| Formula | Symmetry | System | Method | Remark | Result |
|---|---|---|---|---|---|
| amorphous TiO2 with 4.1 OH per nm² | - | reaction O-[C3H9Si]* + HfCl4 → O-HfCl3* + [C3H9Si]Cl at a full inhibitor layer of (dimethylamino)trimethylsilane (bound by SiMe3(NMe2) + H* → SiC3H9* + C2H7N; 3.4 per nm²), 1.46 nm² cell | HSE06-D3(BJ)//r2SCAN+rVV10 | not checked against measurements; includes a rearrangement of the surface; one patch of a glass that a learned potential made | E(adsorbed products) − E(separated reactants) -1.44 eV |
| initially bare amorphous InGaZnO4, after adsorbing 1.7 HCl per nm² | - | 1.16 nm² cell | rev-vdW-DF2//r2SCAN+rVV10 | a rebuilt layer, which a real surface needn't reach; one patch of a glass that a learned potential made | modification-induced vacuum level shift, measured against the potential deep inside the slab 0.20 eV |
| aqueous conversion of [Hf(HPO4)(OH)2(H2O)3] (pentagonal bipyramidal, singlet, ligand bound by 2 phosphoryl O, protonated at phosphoryl O) to [Hf(HPO4)(OH)2(H2O)3] (octahedral, singlet, ligand bound by 1 phosphoryl O, protonated at phosphoryl O) | - | ligand, in any protonation state: phosphate | ωB97M-V/SMD//B3LYP-D4 with no outer waters | not checked against measurements | standard Gibbs energy difference (products − reactants) at 25 °C 9.4 kJ mol⁻¹ |
| thermal ALD of Mo on Mo(110) from Mo(PhMe)2, then O2 | - | doses: 10 Pa for 2 s then 100 Pa for 10 s, with 5 s purges | a mean-field microkinetic model on rev-vdW-DF2 (worse than guessing on published processes) | this model missed its lab check; depends on steps whose barriers are unknown; the model has no sink for the precursor's carbon, so any that stays limits growth; no sign that the precursor is stable; saturation is unsure, as dense layers rebuild the surface; rests on which adsorbates are assumed to crowd each other; the precursor may go on decomposing, so the real window may end far lower; the film may be impure | T_max of the ALD window (temperature scan from 50 to 400 °C) 400 °C |
| surface decomposition of SiF₂CH₃* to SiFCH₃* + F* on the Si termination of TaSi₂(10-12) | - | - | RPBE//rev-vdW-DF2 | not checked against measurements | reaction energy at infinite separation of the adsorbed species 0.25 eV |
| Si(100)-(2×1), with one NH2 and one H on each dimer, and every NH2 on the same side of the row | - | band of the Si-N stretch of NH bonded to Mo and Si (mixed with the Mo-N stretch of NH bonded to Mo and Si; motion of the slab's own bonds; one mode per cell) at the reacting site after the step N-H* + MoO2Cl2 → N-MoO2Cl* + HCl, 1.2 nm² cell | DFT (PBEsol) | the product may have lower forms | mean bond length ⟨r⟩ of the stretching bonds 1.779 Å |
| yttrium-doped tetragonal Hf₀.₅Zr₀.₅O₂ (space group P42/nmc) with Y on 6.25% of its cation sites and compensating vacancies on 1.56% of its O sites | - | epitaxially strained to the (111) plane of the polar phase at +3% biaxial strain, in its own lowest-energy orientation, single Hf₁₅Zr₁₅Y₂O₆₃ SQS | DFT-LDA | the same calculation in r2SCAN+rVV10 missed its lab check; the tetragonal cell is distorted, and is tetragonal only on average | average low-frequency dielectric constant at constant strain 35.9; static ε^S33 in the film frame, fourfold axis at ~55° to the film normal 23.6; smallest principal component of the clamped static dielectric tensor 20.9; middle eigenvalue of the static dielectric tensor at fixed strain 33.6; largest principal static dielectric constant at fixed strain 53.2 |
| OH-terminated 4H-SiC(0001) (one OH per surface Si) with 3.1 OH/nm² replaced by Cl | - | 0.98 nm² surface cell | rev-vdW-DF2//r2SCAN+rVV10 | on the hexagonally stacked one of this polytype's two terraces; r2SCAN+rVV10 missed its lab check on level shifts; the starting surface has a lower form | modification-induced vacuum level shift, measured against the potential deep inside the slab 0.37 eV |
| clean (111) facet of Cu | - | reaction HfCp(NMe2)3 → C11H22HfN3* + H* (by C-H scission; HfCp(NMe2)3 = (cyclopentadienyl)tris(dimethylamido)hafnium) at a full inhibitor layer of 3-hexyne (bound by hexyne → C6H9* + ½ H2; 2.7 per nm²), less one molecule per cell,, 1.48 nm² supercell | optB88-vdW//r2SCAN+rVV10 | not checked against measurements; the inhibitors move aside, over an unknown barrier | E(adsorbed products) − E(separated reactants) -0.19 eV |
| amorphous SiO₂ surface bearing 4.1 OH groups per nm² | - | reaction O-H* + MoO2Cl2 → O-MoO2Cl* + HCl at a full inhibitor layer of CF3COOH (bound by CF3COOH + OH* → C2O2F3* + H2O; 3.4 per nm²), less one molecule per cell,, 10 Pa gas pressure, 1.45 nm² cell | transition-state theory on rev-vdW-DF2//r2SCAN+rVV10 | not checked against measurements; one patch of a glass that a learned potential made; the slab has a lower form; with estimated vibrations | Arrhenius activation energy for reaction from the adsorbed state (400 °C) 0.98 eV; log10(k/s⁻¹) from the adsorbed state at 400 °C 4.2; common logarithm of the rate coefficient for the reverse process (per second) at 400 °C 8.8; log10 of the reactive uptake coefficient at 400 °C -9.2 |
| zirconium monosilicide | Cmcm, #63 | zirconium self-interstitial, non-split, open-site interstitial, lowest E_f of those found | PBEsol + dilute-defect thermodynamics | not checked against measurements | Arrhenius formation energy at 300 °C at exact stoichiometry 8.92 eV; apparent defect formation energy at 300 °C, 0.2 at.% excess Si 10.41 eV; apparent defect formation energy at 300 °C, 0.2 at.% excess Zr 6.48 eV |
| alpha-aluminium oxide | - | gallium-for-aluminum substitution, net spin moment: 0 μB for charge 0, 1 μB for charge -1 | DD-r2SCAN | one charge is never the lowest (negative U); such values missed their lab check | vertical optical transition energy for electron ionization at q = -1 3.28 eV; vertical emission energy for radiative capture of a hole by the defect in charge state -1 6.87 eV |
| CH₃CHCH adsorbed on the Co/Si termination of CoSi(100) | - | - | rev-vdW-DF2 | this method missed its lab check | formation energy relative to CH₄(g) and H₂(g) 1.83 eV |
| amorphous HfO₂ surface bearing 6.7 OH groups per nm² | - | dichlorobis(cyclopentadienyl)hafnium adsorbed on a full inhibitor layer of acetic acid (bound by AcOH + OH* → C2H3O2* + H2O; 6.7 per nm²), 1.19 nm² supercell | optB88-vdW//r2SCAN+rVV10 | not checked against measurements; one patch of a glass that a learned potential made | molecular adsorption energy, E(surface + molecule) − E(surface) − E(molecule) -1.14 eV |
| aluminium nitride | P6₃mc, #186 | 1/3[-12-10](10-10) slip, for the 1.79 Å interplanar gap, with 10×10²⁰ valence-band holes per cubic centimetre | HSE06 on r2SCAN geometries | not checked against measurements; the cell has little or no gap | γus (normal relaxation only) 2694 mJ/m² |
| dissociation of CH₃I* into CH₃* and I* on the Si-terminated TiSi(210) surface (lattice parameters b < c < a) | - | - | optB88-vdW//rev-vdW-DF2 | the same calculation in rev-vdW-DF2 missed its lab check | forward activation barrier from the adsorbed reactant 0.71 eV; Ea,app (from the gas-phase reactant) -0.25 eV |
| diamond-cubic germanium | Fd-3m, #227 | calcium on a lattice site | DFT (r2SCAN) | - | nearest-neighbor Ca-Ge distance (charge state 0) 2.73 Å; off-centre displacement of the Ca atom at charge 0 1.30 Å; nearest-neighbor Ca-Ge distance (charge state -2) 2.82 Å; off-centre displacement of the Ca atom at charge -2 1.21 Å |
| F atom elimination from CHFBrI upon gas-phase electron capture to leave the CHBrI⁻ anion | - | - | PBE0-D3(BJ)//ωB97X-D3(BJ) | not checked against measurements | thermochemical threshold at 0 K 2.73 eV |
| Zr substituting for Cl in an isolated β-ZrNCl monolayer | - | - | hybrid DFT (HSE06) | depends on the cell's size; such values missed their lab check | ε(+2/+1) − Ev 1.84 eV; Ec − ε(+2/+1) 1.05 eV; absolute (+2/+1) transition level (vacuum level = 0) -5.59 eV |
| gas-phase dissociative electron attachment e⁻ + GeCl4(NHMe2) → GeCl3(NHMe2)⁻ (as loosely held pieces) + Cl | - | - | B2GP-PLYP-D3(BJ)//ωB97X-D3(BJ) | not checked against measurements | thermochemical threshold at 0 K -0.06 eV |
| m-zirconium oxide | - | oxygen self-interstitial, lowest formation energy configuration for each q | hybrid DFT (HSE06) | not checked against measurements | defect level E(+2/0) − Ev, hydrostatic strain with ΔV/V₀ = -1.5% 0.988 eV; defect level E(+2/0) − Ev, hydrostatic strain with ΔV/V₀ = +1.5% 1.021 eV; ε(+2/0) − E_VBM at -2% biaxial (001) strain 0.991 eV; ε(+2/0) − E_VBM at +2% biaxial (001) strain 1.029 eV; defect level E(+2/0) − Ev, uniaxially stressed along [100] to -1% strain 1.004 eV; defect level E(+2/0) − Ev, uniaxially stressed along [100] to +1% strain 0.990 eV |
| wurtzite GaN with Be on 8.33% of the cation sites and O on 8.33% of the anion sites | - | stress-free, one quasi-random Ga44Be4N44O4 cell | DFT (r2SCAN) | the same calculation in r2SCAN+rVV10 missed its lab check | ε∞ perpendicular to c 5.16; ion-clamped dielectric constant parallel to c 5.30 |
| a regular Si-Si bond with added S near the interface of SiO2 on Si(001) (model 2) | - | 1.9 Å into the Si from interface 1 | DFT (r2SCAN) | one site in one model; shallow levels aren't counted; the passivant doesn't stay bonded at the defect; the defect moves or rebonds away from this site | q for all EF within the Si band gap 0.00 e |
| CCHCHCHC(C)CHC(ads) → CCHC(C)CHCHCC(ads) + H(ads) on Ru(0001) at a CN precoverage of 2.0 nm⁻² | - | surface cell area 1.02 nm² | optB88-vdW//rev-vdW-DF2 | the same calculation in rev-vdW-DF2 missed its lab check on clean surfaces' barriers | forward activation barrier from the adsorbed reactant 1.57 eV; Ea of the reverse step, with the products adsorbed apart as the reference 1.03 eV; ΔEa,app (covered − clean), with gas-phase reference states 0.28 eV |